Relaxed structures from a DFT study of these cases:
- (cyclopentadienyl)tris(dimethylamido)hafnium adsorbed on 4H-SiC(0001), with one OH on each top Si atom
- the reaction O-H* + HfCp(NMe2)3 → O-Hf(C5H5)(NMe2)2* + HNMe2 (HfCp(NMe2)3 = (cyclopentadienyl)tris(dimethylamido)hafnium) on 4H-SiC(0001), with one OH on each top Si atom
- the reaction O-H* + HfCp(NMe2)3 → O-Hf(NMe2)3* + CpH (HfCp(NMe2)3 = (cyclopentadienyl)tris(dimethylamido)hafnium) on 4H-SiC(0001), with one OH on each top Si atom

They can include metastable forms and reference structures, such as a clean host or a free molecule. Learned potentials proposed many of the starting structures, and made any amorphous part.

A slab (C57H40HfN2O12Si48), relaxed in r2SCAN+rVV10 with the first 36 atoms held:
160
Lattice="10.6518 0 0 -5.3259 9.2248 0 0 0 32.5" pbc="T T F"
H 0 0 6
H 5.326 0 6
H 2.663 1.538 6
H 7.989 1.538 6
H 0 3.075 6
H 5.326 3.075 6
H -2.663 4.613 6
H 2.663 4.613 6
H 0 6.15 6
H 5.326 6.15 6
H -2.663 7.688 6
H 2.663 7.688 6
C 0 0 7.098
C 5.326 0 7.098
C 2.663 1.537 7.098
C 7.989 1.537 7.098
C 0 3.075 7.098
C 5.326 3.075 7.098
C -2.663 4.612 7.098
C 2.663 4.612 7.098
C 0 6.15 7.098
C 5.326 6.15 7.098
C -2.663 7.687 7.098
C 2.663 7.687 7.098
Si 3.551 0 7.729
Si 8.877 0 7.729
Si 0.888 1.537 7.729
Si 6.214 1.537 7.729
Si -1.775 3.075 7.729
Si 3.551 3.075 7.729
Si 0.888 4.612 7.729
Si 6.213 4.612 7.729
Si -1.775 6.15 7.729
Si 3.551 6.15 7.729
Si -4.438 7.687 7.729
Si 0.888 7.687 7.729
C 3.551 0.001 9.617
C 8.877 0.001 9.615
C 0.888 1.537 9.616
C 6.213 1.536 9.616
C -1.776 3.076 9.618
C 3.55 3.076 9.616
C 0.888 4.612 9.617
C 6.214 4.612 9.616
C -1.775 6.151 9.616
C 3.551 6.151 9.618
C -4.438 7.686 9.616
C 0.887 7.687 9.617
Si 2.663 1.539 10.246
Si 7.987 1.537 10.245
Si 0.001 3.075 10.245
Si 5.326 3.074 10.245
Si -2.663 4.615 10.245
Si 2.664 4.613 10.246
Si 0 6.149 10.246
Si 5.326 6.148 10.247
Si -2.662 7.688 10.245
Si 2.662 7.691 10.246
Si 0 9.224 10.248
Si 5.326 9.223 10.244
C 2.663 1.54 12.13
C 7.987 1.537 12.127
C 0.002 3.073 12.128
C 5.327 3.072 12.126
C -2.662 4.619 12.129
C 2.665 4.614 12.129
C 0 6.147 12.13
C 5.327 6.146 12.132
C -2.661 7.69 12.129
C 2.66 7.694 12.129
C -0.002 9.222 12.133
C 5.325 9.219 12.126
Si 1.775 0.002 12.757
Si 7.094 0.005 12.777
Si 4.441 1.536 12.767
Si 9.763 1.533 12.755
Si 1.777 3.08 12.763
Si 7.103 3.08 12.757
Si -0.887 4.607 12.764
Si 4.441 4.605 12.767
Si -3.55 6.157 12.765
Si 1.779 6.155 12.759
Si -0.886 7.684 12.769
Si 4.434 7.682 12.762
C 9.769 1.524 14.638
C 7.109 3.089 14.636
C 1.786 6.162 14.643
C 1.778 0.006 14.65
C 7.091 0.015 14.676
C 4.44 1.532 14.656
C 1.784 3.086 14.663
C -0.88 4.596 14.659
C 4.448 4.596 14.66
C -3.544 6.166 14.667
C -0.882 7.672 14.664
C 4.435 7.672 14.653
Si 2.675 1.545 15.237
Si 8.001 1.556 15.255
Si 0.012 3.051 15.262
Si 5.345 3.057 15.282
Si -2.65 4.619 15.26
Si 2.681 4.631 15.266
Si 0.022 6.13 15.253
Si 5.332 6.135 15.261
Si -2.646 7.703 15.255
Si 2.664 7.705 15.267
Si -0.015 9.219 15.322
Si 5.325 9.21 15.251
O 2.704 1.529 16.917
O 8.134 1.646 16.901
O 0.135 2.959 16.913
O 5.535 3.049 16.9
O -2.543 4.68 16.91
O 2.776 4.699 16.913
O 0.197 6.048 16.891
O 5.455 6.088 16.913
O -2.583 7.796 16.948
O 2.768 7.755 16.918
O -5.26 9.171 16.891
O -0.13 9.191 16.93
H 1.893 1.938 17.273
H 7.362 2.075 17.303
H -0.664 2.59 17.323
H 7.254 4.838 17.339
H 1.975 5.076 17.312
H 4.648 5.769 17.347
H 4.572 8.882 17.32
H -0.569 5.712 17.375
H -3.441 7.621 17.379
H 1.94 7.984 17.367
H 5.026 2.5 17.576
Hf 3.857 0.038 18.492
H -1.688 6.221 18.812
H 6 7.666 18.789
H 1.194 1.063 18.958
N 4.705 1.834 19.132
H 6.655 1.022 19.182
H 6.589 2.799 19.173
H 4.419 3.924 19.221
H 2.938 2.971 19.337
H -0.108 5.809 19.542
C 1.689 0.304 19.554
C 6.099 1.888 19.551
C 3.988 2.999 19.631
C -1.006 6.439 19.636
C -4.077 8.154 19.565
N -0.668 7.846 19.689
H 6.195 1.912 20.644
H -1.528 6.14 20.555
H 4.038 3.066 20.725
C -3.78 7.605 20.807
C 2.231 0.55 20.863
H 1.082 7.614 20.859
C 0.099 8.106 20.893
H 0.254 9.172 21.047
H 6.686 6.582 21.106
H 2.584 1.501 21.23
C -3.174 8.601 21.603
H -0.438 7.726 21.772
H -2.812 8.469 22.614

A slab (C57H40HfN2O12Si48), relaxed in r2SCAN+rVV10 with the first 36 atoms held:
160
Lattice="10.6518 0 0 -5.3259 9.2248 0 0 0 32.5" pbc="T T F"
H 0 0 6
H 5.326 0 6
H 2.663 1.538 6
H 7.989 1.538 6
H 0 3.075 6
H 5.326 3.075 6
H -2.663 4.613 6
H 2.663 4.613 6
H 0 6.15 6
H 5.326 6.15 6
H -2.663 7.688 6
H 2.663 7.688 6
C 0 0 7.098
C 5.326 0 7.098
C 2.663 1.537 7.098
C 7.989 1.537 7.098
C 0 3.075 7.098
C 5.326 3.075 7.098
C -2.663 4.612 7.098
C 2.663 4.612 7.098
C 0 6.15 7.098
C 5.326 6.15 7.098
C -2.663 7.687 7.098
C 2.663 7.687 7.098
Si 3.551 0 7.729
Si 8.876 0 7.729
Si 0.888 1.537 7.729
Si 6.214 1.537 7.729
Si -1.775 3.075 7.729
Si 3.551 3.075 7.729
Si 0.888 4.612 7.729
Si 6.214 4.612 7.729
Si -1.775 6.15 7.729
Si 3.551 6.15 7.729
Si -4.438 7.687 7.729
Si 0.888 7.687 7.729
C 3.551 0.002 9.619
C 0.89 1.536 9.617
C 6.213 1.536 9.617
C -1.774 3.073 9.616
C 3.549 3.076 9.618
C 0.888 4.613 9.618
C 6.213 4.61 9.615
C -1.774 6.152 9.616
C 3.549 6.151 9.618
C -4.436 7.685 9.617
C 0.887 7.689 9.618
C 3.553 9.224 9.615
Si 7.989 1.534 10.243
Si 0.003 3.073 10.245
Si 5.324 3.072 10.246
Si -2.661 4.614 10.239
Si 2.662 4.613 10.248
Si 5.325 6.147 10.242
Si 0 6.151 10.248
Si -2.661 7.69 10.249
Si 2.661 7.69 10.247
Si -5.323 9.223 10.245
Si 5.325 0.001 10.251
Si 2.665 1.539 10.252
C 5.323 0.001 12.137
C 2.666 1.54 12.14
C 7.988 1.533 12.123
C 0.005 3.071 12.127
C 5.325 3.071 12.128
C -2.659 4.616 12.115
C 2.662 4.615 12.134
C 5.325 6.145 12.121
C 0 6.15 12.133
C -2.66 7.691 12.135
C 2.659 7.694 12.131
C -5.322 9.22 12.127
Si 7.106 3.077 12.744
Si 1.777 0.004 12.772
Si 7.091 0.005 12.778
Si 4.442 1.535 12.783
Si 9.764 1.532 12.753
Si 1.779 3.077 12.774
Si -0.886 4.606 12.754
Si 4.439 4.608 12.763
Si -3.551 6.15 12.75
Si 1.776 6.157 12.765
Si -0.883 7.689 12.778
Si 4.437 7.682 12.754
C 9.769 1.523 14.636
C 7.115 3.083 14.614
C -0.878 4.594 14.642
C -3.548 6.148 14.636
C 4.44 7.673 14.639
C 1.784 0.006 14.673
C 7.084 0.015 14.68
C 4.446 1.536 14.685
C 1.787 3.083 14.677
C 4.444 4.603 14.656
C 1.781 6.167 14.659
C -0.878 7.682 14.677
Si 8 1.555 15.245
Si -2.648 4.61 15.234
Si 5.338 6.139 15.246
Si 2.683 1.543 15.286
Si 0.011 3.05 15.262
Si 5.358 3.074 15.268
Si 2.679 4.634 15.266
Si 0.007 6.128 15.252
Si -2.652 7.676 15.254
Si 2.671 7.714 15.256
Si 5.326 9.209 15.252
Si -0.017 9.223 15.361
O 8.089 1.634 16.899
O 0.11 2.946 16.914
O 5.624 3.133 16.87
O -2.532 4.633 16.888
O 2.774 4.734 16.914
O 0.094 5.985 16.898
O 5.456 6.13 16.903
O -2.592 7.618 16.9
O 2.798 7.808 16.909
O 5.319 9.171 16.898
O 5.231 -0.001 16.99
O 2.756 1.554 16.962
H 4.503 8.776 17.247
H 1.921 1.884 17.337
H 7.32 2.114 17.251
H -0.691 2.555 17.3
H 7.247 4.621 17.309
H 1.957 5.08 17.307
H -0.718 5.618 17.283
H 4.638 5.838 17.335
H -3.427 7.326 17.292
H 2.101 8.322 17.342
H 5.102 2.746 17.665
H 0.818 7.119 18.52
H -4.044 8.928 18.508
Hf 4.38 0.311 18.811
H 2.949 3.263 19.055
N 4.844 2.337 19.182
H 6.463 3.691 19.188
H 4.291 4.364 19.298
C -3.366 8.946 19.345
H 6.92 1.984 19.407
H -2.482 6.89 19.395
H 2.25 7.363 19.532
C 1.155 7.46 19.497
C 3.896 3.377 19.574
C 6.172 2.738 19.651
C -2.538 7.888 19.805
N 0.732 8.822 19.762
H 1.709 1.795 20.072
C 2.197 0.838 20.164
H 0.749 6.762 20.253
H 6.185 2.897 20.736
H 3.72 3.381 20.659
C -1.828 8.357 20.935
H 7.58 0.131 21.12
C 3.153 0.478 21.145
C 1.166 9.201 21.091
H 6.016 0.895 21.428
H -1.118 7.785 21.512
H 0.936 8.417 21.83
H 3.555 1.127 21.909

A slab (C54H41HfN3O12Si48), relaxed in r2SCAN+rVV10 with the first 36 atoms held:
159
Lattice="10.6518 0 0 -5.3259 9.2248 0 0 0 32.5" pbc="T T F"
H 0 0 6
H 5.326 0 6
H 2.663 1.538 6
H 7.989 1.538 6
H 0 3.075 6
H 5.326 3.075 6
H -2.663 4.613 6
H 2.663 4.613 6
H 0 6.15 6
H 5.326 6.15 6
H -2.663 7.688 6
H 2.663 7.688 6
C 0 0 7.098
C 5.326 0 7.098
C 2.663 1.537 7.098
C 7.989 1.537 7.098
C 0 3.075 7.098
C 5.326 3.075 7.098
C -2.663 4.612 7.098
C 2.663 4.612 7.098
C 0 6.15 7.098
C 5.326 6.15 7.098
C -2.663 7.687 7.098
C 2.663 7.687 7.098
Si 3.551 0 7.729
Si 8.876 0 7.729
Si 0.888 1.537 7.729
Si 6.214 1.537 7.729
Si -1.775 3.075 7.729
Si 3.551 3.075 7.729
Si 0.888 4.612 7.729
Si 6.214 4.612 7.729
Si -1.775 6.15 7.729
Si 3.551 6.15 7.729
Si -4.438 7.687 7.729
Si 0.888 7.687 7.729
C 3.55 0.001 9.617
C 8.877 0.001 9.616
C 0.887 1.537 9.617
C 6.213 1.535 9.618
C -1.774 3.075 9.616
C 3.551 3.076 9.616
C 0.888 4.613 9.618
C 6.215 4.611 9.617
C -1.775 6.15 9.617
C 3.551 6.15 9.616
C -4.437 7.686 9.617
C 0.888 7.686 9.618
Si 2.663 1.54 10.245
Si 7.989 1.539 10.245
Si 0 3.076 10.248
Si 5.326 3.074 10.246
Si -2.661 4.612 10.247
Si 2.663 4.613 10.246
Si 5.325 6.148 10.244
Si -2.661 7.688 10.245
Si 2.664 7.688 10.246
Si -5.326 9.223 10.245
Si -0.001 9.221 10.248
Si -0.001 6.15 10.25
C 2.663 1.542 12.128
C 7.988 1.541 12.125
C 0.001 3.075 12.131
C 5.326 3.072 12.129
C -2.66 4.614 12.129
C 2.664 4.616 12.129
C -0.002 6.149 12.135
C 5.325 6.145 12.126
C -2.661 7.689 12.129
C 2.665 7.69 12.129
C -0.003 9.218 12.133
C 5.327 9.22 12.129
Si 1.778 0.005 12.756
Si 7.101 0.004 12.759
Si 4.439 1.533 12.761
Si 9.764 1.536 12.756
Si 1.776 3.082 12.766
Si 7.102 3.081 12.767
Si -0.886 4.611 12.78
Si 4.439 4.607 12.763
Si -3.551 6.15 12.755
Si 1.774 6.154 12.765
Si -0.89 7.679 12.778
Si 4.44 7.68 12.763
C 1.783 0.015 14.648
C 7.104 0.011 14.647
C -0.883 1.529 14.641
C -3.549 6.155 14.637
C 1.779 6.164 14.646
C 4.442 1.526 14.651
C 1.784 3.092 14.662
C 7.106 3.086 14.654
C -0.88 4.605 14.67
C 4.447 4.6 14.659
C -0.896 7.674 14.689
C 4.448 7.672 14.665
Si 8.001 1.553 15.248
Si -2.68 7.688 15.244
Si -5.316 9.222 15.241
Si 2.677 1.555 15.256
Si 0.011 3.066 15.268
Si 5.341 3.058 15.268
Si -2.655 4.624 15.303
Si 2.675 4.639 15.264
Si 0.017 6.134 15.318
Si 5.348 6.127 15.254
Si 2.67 7.7 15.257
Si 0.012 9.216 15.261
O 2.778 1.582 16.913
O 8.134 1.608 16.893
O 0.126 2.961 16.914
O 5.409 2.992 16.915
O -2.678 4.73 16.903
O 2.784 4.73 16.915
O 5.438 6.044 16.94
O 0.216 6.124 16.928
O -2.801 7.698 16.931
O 2.774 7.781 16.901
O -5.16 9.196 16.888
O 0.156 9.201 16.91
H -3.485 8.339 17.224
H 1.973 1.937 17.326
H 7.337 1.938 17.335
H -0.685 2.606 17.31
H 4.604 2.634 17.317
H 1.984 5.132 17.301
H 4.624 5.652 17.309
H 1.945 8.064 17.316
H 4.694 8.945 17.375
H -0.647 8.996 17.402
H -0.521 6.168 17.672
Hf -3.309 5.859 18.471
H 4.311 7.514 18.598
H 8.273 2.996 18.898
N -1.29 6.27 19.052
H 0.141 7.819 19.232
H -1.555 8.362 19.151
H 6.744 2.211 19.338
H -0.686 4.266 19.289
N 6.171 7.209 19.522
C -0.89 7.583 19.536
C 4.854 7.791 19.5
C 7.459 3.002 19.622
H 4.877 8.891 19.575
N 6.82 4.298 19.675
C -0.513 5.243 19.74
H 0.564 5.451 19.657
H 4.99 3.483 20.334
H 4.253 7.442 20.356
H 7.876 2.717 20.6
C 5.724 4.252 20.623
H -0.923 7.649 20.633
H 5.208 5.209 20.667
H -0.759 5.183 20.81
C -3.876 7.443 20.827
H -2.955 6.866 20.953
H -3.628 8.504 20.987
H 6.072 3.995 21.634
H 6.099 7.137 21.639

A slab (C59H47HfN3O12Si48), relaxed in r2SCAN+rVV10 with the first 36 atoms held:
170
Lattice="10.6518 0 0 -5.3259 9.2248 0 0 0 32.5" pbc="T T F"
H 0 0 6
H 5.326 0 6
H 2.663 1.538 6
H 7.989 1.538 6
H 0 3.075 6
H 5.326 3.075 6
H -2.663 4.613 6
H 2.663 4.613 6
H 0 6.15 6
H 5.326 6.15 6
H -2.663 7.688 6
H 2.663 7.688 6
C 0 0 7.098
C 5.326 0 7.098
C 2.663 1.537 7.098
C 7.989 1.537 7.098
C 0 3.075 7.098
C 5.326 3.075 7.098
C -2.663 4.612 7.098
C 2.663 4.612 7.098
C 0 6.15 7.098
C 5.326 6.15 7.098
C -2.663 7.687 7.098
C 2.663 7.687 7.098
Si 3.551 0 7.729
Si 8.877 0 7.729
Si 0.888 1.537 7.729
Si 6.214 1.537 7.729
Si -1.775 3.075 7.729
Si 3.551 3.075 7.729
Si 0.888 4.612 7.729
Si 6.213 4.612 7.729
Si -1.775 6.15 7.729
Si 3.551 6.15 7.729
Si -4.438 7.687 7.729
Si 0.888 7.687 7.729
C 0.888 1.539 9.616
C 6.214 1.538 9.616
C -1.775 3.074 9.617
C 3.551 3.074 9.616
C 0.888 4.614 9.616
C 6.214 4.614 9.617
C -1.775 6.149 9.617
C 3.551 6.149 9.617
C -4.438 7.689 9.616
C 0.887 7.689 9.616
C -1.775 9.224 9.617
C 3.551 9.224 9.616
Si 0 0.002 10.245
Si 5.326 0.002 10.246
Si 2.663 1.536 10.246
Si 7.989 1.535 10.245
Si 0 3.077 10.246
Si 5.326 3.076 10.245
Si -2.663 4.611 10.247
Si 2.663 4.611 10.245
Si 0 6.152 10.246
Si 5.327 6.152 10.246
Si -2.663 7.685 10.246
Si 2.663 7.686 10.246
C 0 0.005 12.128
C 5.326 0.005 12.13
C 2.663 1.533 12.13
C 7.989 1.532 12.128
C 0 3.08 12.129
C 5.326 3.079 12.128
C 2.663 4.608 12.128
C 7.989 4.609 12.13
C 0 6.155 12.129
C 5.327 6.155 12.129
C -2.663 7.682 12.129
C 2.662 7.683 12.129
Si -0.888 1.545 12.762
Si 4.439 1.544 12.765
Si 1.775 3.069 12.764
Si 7.102 3.068 12.762
Si -0.887 4.619 12.765
Si 4.438 4.619 12.762
Si 1.776 6.144 12.764
Si 7.102 6.145 12.767
Si -0.887 7.694 12.766
Si 4.437 7.694 12.762
Si -3.55 9.217 12.763
Si 1.775 9.219 12.765
C -0.883 1.556 14.654
C 4.444 1.555 14.658
C 1.781 3.058 14.656
C 7.108 3.057 14.651
C -0.881 4.63 14.657
C 4.443 4.63 14.65
C 1.782 6.133 14.655
C 7.107 6.134 14.663
C -0.883 7.704 14.656
C 4.442 7.705 14.651
C -3.546 9.206 14.654
C 1.779 9.208 14.659
Si 0.01 0.019 15.256
Si 5.336 0.019 15.271
Si 2.674 1.516 15.263
Si 8.001 1.518 15.265
Si 0.013 3.094 15.266
Si 5.34 3.098 15.259
Si -2.65 4.591 15.263
Si 2.677 4.592 15.263
Si 0.014 6.171 15.266
Si 5.335 6.171 15.264
Si -2.651 7.669 15.272
Si 2.675 7.668 15.265
O 0.106 0.097 16.905
O 5.448 0.086 16.92
O 2.769 1.433 16.909
O 8.112 1.445 16.913
O 0.115 3.168 16.917
O 5.456 3.194 16.905
O -2.547 4.497 16.909
O 2.783 4.513 16.913
O 0.127 6.25 16.914
O 5.413 6.248 16.91
O -2.499 7.625 16.916
O 2.779 7.59 16.916
H 9.967 0.493 17.308
H 2.01 0.986 17.314
H 7.321 1.078 17.338
H -0.688 3.53 17.327
H 4.665 3.576 17.318
H 1.985 4.144 17.323
H 7.312 4.109 17.314
H -0.655 6.646 17.331
H 4.601 6.6 17.308
H 1.975 7.228 17.322
H 4.631 0.373 17.358
H -3.269 7.352 17.436
H -1.829 5.743 18.881
H 0.764 1.643 19.013
H 4.606 2.099 18.97
H 6.464 5.421 19.065
H 4.893 8.481 19.281
H 2.95 2.402 19.495
H 5.799 0.11 19.736
C 3.923 2.045 19.828
C -1.802 6.295 19.83
H -1.021 7.057 19.75
C 0.56 1.134 19.944
C 6.517 5.889 20.058
N -3.096 6.896 20.122
C 5.231 9.114 20.088
H 5.537 6.319 20.272
N 3.849 0.695 20.353
H 4.311 2.745 20.586
H -1.497 5.582 20.612
C 5.199 0.234 20.651
H 6.694 5.082 20.788
Hf -3.055 8.757 20.983
C 0.868 1.617 21.241
H -0.141 8.505 21.183
H 5.729 0.957 21.29
H 1.379 2.541 21.469
C 5.14 8.824 21.469
H 4.711 7.936 21.909
C 0.407 0.671 22.183
H -2.796 6.15 22.717
N -2.283 8.18 22.785
H 3.661 0.917 23.215
H 0.501 0.742 23.256
C -2.432 6.894 23.427
C -1.779 9.173 23.71
H -1.472 6.537 23.831
H -0.794 8.887 24.108
H -3.138 6.931 24.273
H 2.879 0.088 24.576
